First-principles data

[HSE06] TlCoPuS3 (space group P21/m, monoclinic): calculated band gap = 1.48 eV
[HSE06] BaTiGe2O7 (space group C2): calculated band gap = 4.55 eV